{"formula": "MnFe2CoNi8", "sg": "P4/mmm, No. 123", "case": "neutral Ni vacancy (VNi) (site 1 of 3), supercell size: 48 atoms", "xc": "r2SCAN+rVV10", "remark": "doubtful: the cells may be in different spin or electronic states, so their differences needn't come from the stated change", "density of states within about 0.4 eV of the Fermi level [states/eV per atom]": 0.573, "spin polarisation near the Fermi level [%]": -49.28, "net spin moment of the cell [μB]": 68.49}
{"formula": "Co7Ni2Cu", "sg": "P3m1, No. 156", "xc": "HISS", "density of states within about 0.4 eV of the Fermi level [states/eV per atom]": 0.252, "spin polarisation near the Fermi level [%]": -13.33, "largest spin moment on one atom [μB]": 2.204}
{"formula": "Ba2AgAu4Sb3", "sg": "P-4m2, No. 115", "xc": "MS-B86bl", "density of states within about 0.4 eV of the Fermi level [states/eV per atom]": 0.319}
{"formula": "YRhPtSi2", "sg": "I-4m2", "case": "neutral Rh vacancy, 25-atom cell", "xc": "r²SCAN", "density of states within about 0.4 eV of the Fermi level [states/eV per atom]": 0.443}
{"formula": "RhPtCuAl", "sg": "F-43m, No. 216", "case": "Ir on the Pt site (IrPt), site fraction 1/8", "xc": "r2SCAN+D3(BJ)+SOC", "density of states within about 0.4 eV of the Fermi level [states/eV per atom]": 0.482}
{"formula": "Ba3ScRu2O9", "sg": "P-3m1, No. 164", "case": "neutral O vacancy (VO) (next to 1 Ru and 1 Sc), supercell size: 30 atoms", "xc": "PBEsol", "remark": "doubtful", "density of states within about 0.4 eV of the Fermi level [states/eV per atom]": 0.452, "spin polarisation near the Fermi level [%]": 2.96, "net spin moment of the cell [μB]": 4.044, "largest spin moment on one atom [μB]": 1.128}
{"formula": "V3P", "sg": "I-4, No. 82", "xc": "optB88-vdW", "density of states within about 0.4 eV of the Fermi level [states/eV per atom]": 0.902}
{"formula": "HfMn", "sg": "Fd-3m, No. 227", "xc": "r²SCAN", "density of states within about 0.4 eV of the Fermi level [states/eV per atom]": 1.103}
{"formula": "Ir8Ag5Rh", "sg": "Amm2", "xc": "r2SCAN+SOC", "density of states within about 0.4 eV of the Fermi level [states/eV per atom]": 0.848}
{"formula": "HfRhPdSn", "sg": "F-43m", "case": "neutral Sn vacancy, 32-atom cell", "xc": "rMS-RPBEl", "density of states within about 0.4 eV of the Fermi level [states/eV per atom]": 0.556}
{"formula": "Y3Ni8Ag", "sg": "R3m", "xc": "r2SCAN+SOC", "density of states within about 0.4 eV of the Fermi level [states/eV per atom]": 0.804}
{"formula": "TiPt3Si3Ge", "sg": "Pm, No. 6", "xc": "HSE12s", "density of states within about 0.4 eV of the Fermi level [states/eV per atom]": 0.370}
{"formula": "IrRh4", "sg": "R-3m", "case": "Co substituting for Rh (next to 3 Ir and 9 Rh), 1 in 28", "xc": "r2SCAN+rVV10", "density of states within about 0.4 eV of the Fermi level [states/eV per atom]": 1.211, "spin polarisation near the Fermi level [%]": 1.18, "net spin moment of the cell [μB]": 2.865, "largest spin moment on one atom [μB]": 2.141}
{"formula": "ZrRh3Zn2", "sg": "P-3m1, No. 164", "case": "Nb on the Zr site (NbZr), site fraction 1/6", "xc": "LDA", "density of states within about 0.4 eV of the Fermi level [states/eV per atom]": 0.367}
{"formula": "Zr4Ag", "sg": "I4/mmm, No. 139", "case": "Cd on the Ag site (CdAg), site fraction 1/5", "xc": "PBEsol", "density of states within about 0.4 eV of the Fermi level [states/eV per atom]": 0.955}
{"formula": "Sr2CuO3", "sg": "Immm, No. 71", "case": "H on the O site (HO) (next to 2 Cu), x_H = 16.7%", "xc": "TM", "density of states within about 0.4 eV of the Fermi level [states/eV per atom]": 0.183}
{"formula": "Ca2Au4AgAl3", "sg": "P-4m2", "case": "neutral O interstitial, 30-atom cell", "xc": "r²SCAN", "density of states within about 0.4 eV of the Fermi level [states/eV per atom]": 0.378}
{"formula": "CaMgFe6O10", "sg": "Amm2, No. 38", "xc": "r²SCAN", "density of states within about 0.4 eV of the Fermi level [states/eV per atom]": 0.294, "spin polarisation near the Fermi level [%]": -98.96, "largest spin moment on one atom [μB]": 4.010}
{"formula": "TaNb2Ir", "sg": "P42/mmc, No. 131", "case": "neutral N at an interstitial site (N_i), supercell size: 32 atoms", "xc": "GAM", "density of states within about 0.4 eV of the Fermi level [states/eV per atom]": 0.687}
{"formula": "Y2ScRh3", "sg": "P4/mmm, No. 123", "xc": "LDA", "density of states within about 0.4 eV of the Fermi level [states/eV per atom]": 0.489}
{"formula": "CeIrIn5", "sg": "P4/mmm, No. 123", "xc": "rMS-RPBEl", "density of states within about 0.4 eV of the Fermi level [states/eV per atom]": 0.749, "spin polarisation near the Fermi level [%]": 44.48, "largest spin moment on one atom [μB]": 0.772}
{"formula": "CaAu2Al", "sg": "P63/mmc, No. 194", "case": "Ni on the Au site (NiAu), x_Ni = 25%", "xc": "HSE06", "density of states within about 0.4 eV of the Fermi level [states/eV per atom]": 0.386}
{"formula": "In3Al5P6Sb2", "sg": "Cm, No. 8", "case": "neutral In vacancy (VIn) (site 1 of 3), supercell size: 48 atoms", "xc": "MS1", "density of states within about 0.4 eV of the Fermi level [states/eV per atom]": 0.166}
{"formula": "W2TiMoTe8", "sg": "P3m1, No. 156", "case": "neutral W vacancy (VW) (site 2 of 2), supercell size: 36 atoms", "xc": "rVV10", "density of states within about 0.4 eV of the Fermi level [states/eV per atom]": 0.586}
{"formula": "SnGe6Si", "sg": "R3", "xc": "MS-B86bl", "density of states within about 0.4 eV of the Fermi level [states/eV per atom]": 0.157}
{"formula": "Fe3O4", "sg": "I41/amd, No. 141", "case": "P on the O site (PO), site fraction 1/16", "xc": "r²SCAN", "remark": "doubtful", "density of states within about 0.4 eV of the Fermi level [states/eV per atom]": 0.433, "spin polarisation near the Fermi level [%]": -98.55, "net spin moment of the cell [μB]": 47}
{"formula": "HfZr3Ti4Mn4Ru4", "sg": "P-43m", "xc": "r²SCAN", "remark": "doubtful", "density of states within about 0.4 eV of the Fermi level [states/eV per atom]": 0.771, "spin polarisation near the Fermi level [%]": -55.47, "highest zone-centre vibration of the computed cell [cm⁻¹]": 249.4, "largest spin moment on one atom [μB]": 2.131, "orbital moment of the most magnetic element [μB]": 0.021, "energy of mixing from ZrTiMnRu and HfTiMnRu in the F-43m structure [meV/atom]": 0.993}
{"formula": "ScCo4Au", "sg": "F-43m, No. 216", "case": "Zn on the Au site (ZnAu), site fraction 1/4", "xc": "PBEsol", "density of states within about 0.4 eV of the Fermi level [states/eV per atom]": 1.211, "spin polarisation near the Fermi level [%]": -68.22, "net spin moment of the cell [μB]": 21.09, "largest spin moment on one atom [μB]": 1.426}
{"formula": "Ti2O3", "sg": "Immm, No. 71", "case": "Zr on the Ti site (ZrTi), x_Zr = 12.5%", "xc": "PBEsol", "density of states within about 0.4 eV of the Fermi level [states/eV per atom]": 0.466}
{"formula": "FeCo2F6", "sg": "P-31m, No. 162", "case": "Al on the Co site (AlCo), site fraction 1/6", "xc": "PBEsol", "density of states within about 0.4 eV of the Fermi level [states/eV per atom]": 0.706, "spin polarisation near the Fermi level [%]": -12.82, "net spin moment of the cell [μB]": 1.053, "largest spin moment on one atom [μB]": 3.477}
{"formula": "HfNb3CN2", "sg": "C2, No. 5", "case": "Sb on the Nb site (SbNb) (site 3 of 3), site fraction 1/15", "xc": "N12", "density of states within about 0.4 eV of the Fermi level [states/eV per atom]": 0.415}
{"formula": "SrZn5", "sg": "P6/mmm, No. 191", "xc": "WC", "density of states within about 0.4 eV of the Fermi level [states/eV per atom]": 0.373}